Simulation summary

compound & case & functional & remark & result \\
\hline
a-InGaZnO4 at a low density of 5.53 g/cm³ & In atom (bonded to 4 O and 1 H; to 5 O without the defect; 2.00 Å from the defect) at an O vacancy holding two H (charge +2; as one H on metal and a hydroxyl; the missing O was bonded to 4 In; nearest metals In at 2.3 Å, In at 2.3 Å, In at 2.3 Å, In at 2.6 Å and Ga at 3.6 Å) & DFT (r2SCAN) & such values missed their lab check, which had only other elements; a learned potential made the glass & QCC C_Q for In-115 -211 MHz; ηQ 0.69 \\
wurtzite AlN with Be on 16.7% of the cation sites and Zr on 16.7% of the cation sites & stress-free, one quasi-random Al32Be8Zr8N48 cell & DFT (LDA) & the same calculation in r2SCAN+rVV10 missed its lab check & high-frequency relative permittivity ε∞ perpendicular to c 5.48; ion-clamped dielectric constant parallel to c 5.71 \\
amorphous Si36N22C28H54 (SiCN:H, [H] = 39 at.%) & reaction Si-H + H2O → Si-OH + H2 of one molecule with one Si-H bond, one typical site, r(Si–H) = 1.49 Å, CN of attacked Si = 1 H + 3 C, CN of leaving H = 1 Si & r2SCAN+rVV10 & not checked against measurements; the glass is a bond-switching model & E(pre-reaction complex) − E(empty glass) − E(free molecule) -0.36 eV \\
the reaction SiH3CH3* → SiH2CH3* + H* on Si-terminated tetragonal MoSi2(112) precovered with 14.5 F per nm² & 1.24 nm² cell & RPBE//rev-vdW-DF2 & the surface itself rearranges; the layer has a lower arrangement that the search missed; the layer rearranges into a higher form than its reference, and a lower one may exist; may include a further rebuilding of the surface; the reactant is unbound in this method, so this means little & activation energy (Ea) relative to the adsorbed reactant state 1.46 eV \\
the reaction cyclo[CH2CH2CH2CH2CH2]* → cyclo[CH2CH2CH2CH2CH]* + H* on Al-terminated θ-CuAl2(001) & - & harmonic transition-state theory on optB88-vdW//rev-vdW-DF2 & the same calculation in rev-vdW-DF2 missed its lab check on barriers & log10 of the forward rate constant in s⁻¹ at 200 °C -1.1; log10 of the forward rate constant in s⁻¹ at 300 °C 1.1; log10 of the forward rate constant in s⁻¹ at 400 °C 2.7; log10(k_rev/s⁻¹) at 300 °C, per site at unit coverages 2.7; log₁₀ of the surface reaction probability per collision from the gas phase at 300 °C -10.4 \\
gaseous YCl3(NH3)⁻ & doublet, anion of: amminetrichloroyttrium & ωB97X-D3(BJ) & - & energy of zero-point vibrations 1.103 eV; harmonic frequency of the softest vibrational mode 46 cm-1; highest vibrational frequency in the harmonic approximation 3637 cm-1 \\
process SiOI(g) + e⁻ → SiO(g) + I⁺(g) + 2e⁻ & - & PBE0-D3(BJ)//ωB97X-D3(BJ) & not checked against measurements & thermodynamic threshold energy at 0 K 11.18 eV \\
a free-standing (001) film of 6 cation layers cut from monoclinic (P21/c) HfO2 & with 2 NH3 taken up on each face per 26 Å² cell & r2SCAN+rVV10 & not checked against measurements & mean metal–ligand bond distance ⟨d⟩ in metal layer 1 numbered from the surface and averaged over the two faces 2.138 Å; mean metal–ligand bond distance ⟨d⟩ in metal layer 2 numbered from the surface and averaged over the two faces 2.124 Å; mean metal–ligand bond distance ⟨d⟩ in metal layer 3 numbered from the surface and averaged over the two faces 2.125 Å \\
an extra F atom in amorphous Mo2C & mean over cells & r2SCAN on a learned potential's geometries & a learned potential made the glass; too high, as those sites weren't relaxed in DFT & median energy of its other sites above the most stable 2.10 eV \\
elementary step CH2C* + * → CHC* + H* on Mo5Si3(110) with Si termination & - & optB88-vdW//rev-vdW-DF2 & the same calculation in rev-vdW-DF2 missed its lab check; the barrier may be too low, as DFT didn't follow the whole path & activation energy (Ea) relative to the adsorbed reactant state 1.16 eV \\
gas-phase protolysis Ir(C2H4)2Cp + CH3OH → Ir(C2H4)2(CH3O) + CpH & - & ωB97M-V//ωB97X-D3(BJ) & - & Eckart-barrier tunneling enhancement factor at the highest saddle point at 100 °C 1; Eckart-barrier tunneling enhancement factor at the highest saddle point at 200 °C 1; Eckart-barrier tunneling enhancement factor at the highest saddle point at 300 °C 1; Eckart-barrier tunneling enhancement factor at the highest saddle point at 400 °C 1 \\
RhF adsorbed on Rh(111) precovered with 23.8 B per nm² & 1.01 nm² cell & rev-vdW-DF2 & the surface itself rearranges; a bond is so stretched that an adsorbate may be little more than its pieces; the layer rearranges into a lower form than its reference; the layer has a lower arrangement that the search missed & d_min(Rh–B), adsorbate Rh to surface B 1.94 Å; d_min(Rh_ads-Rh_surf) 2.71 Å; d_min(F–B), adsorbate F to surface B 1.41 Å \\